DFT results

Task: estimate the scalar-relativistic r2SCAN result for a neutral C atom interacting with a neutral Ne atom in vacuum (lowest potential curve found, separated-atom asymptote set to zero) (remark: not checked against measurements).
Answer: interaction energy at a separation of 0.07 Å 7914.7 eV, interaction energy at a separation of 0.1 Å 4734.2 eV, interaction energy at a separation of 0.125 Å 3328.5 eV, interaction energy at a separation of 0.15 Å 2444.5 eV, interaction energy at a separation of 0.2 Å 1451.2 eV and interaction energy at a separation of 0.25 Å 953.1 eV

Task: estimate the scalar-relativistic r2SCAN result for an isolated pair of neutral Co and As atoms (lowest electronic state found, relative to the separate atoms) (remark: not checked against measurements).
Answer: interaction energy at a separation of 0.25 Å 9243.3 eV, interaction energy at a separation of 0.3 Å 6045.9 eV, interaction energy at a separation of 0.35 Å 4100.7 eV, interaction energy at a separation of 0.4 Å 2765.3 eV, interaction energy at a separation of 0.45 Å 1927.2 eV and interaction energy at a separation of 0.5 Å 1389.6 eV

Q: What does scalar-relativistic MP2 give for a neutral Na atom interacting with a neutral Ar atom in vacuum (lowest potential curve found, separated-atom asymptote set to zero) (remark: not checked against measurements)?
A: The interaction energy at a separation of 0.9 Å is 80.47 eV, the interaction energy at a separation of 1 Å is 57.58 eV, the interaction energy at a separation of 1.1 Å is 42.11 eV, the interaction energy at a separation of 1.2 Å is 30.51 eV, the interaction energy at a separation of 1.3 Å is 21.62 eV and the interaction energy at a separation of 1.4 Å is 15.03 eV.

Task: estimate the scalar-relativistic Hartree-Fock result for an isolated pair of neutral Si and Tl atoms (lowest electronic state found, relative to the separate atoms) (remark: not checked against measurements).
Answer: interaction energy at a separation of 0.25 Å 10561.0 eV, interaction energy at a separation of 0.3 Å 6782.3 eV, interaction energy at a separation of 0.35 Å 4579.3 eV, interaction energy at a separation of 0.4 Å 3199.1 eV, interaction energy at a separation of 0.45 Å 2281.3 eV and interaction energy at a separation of 0.5 Å 1658.9 eV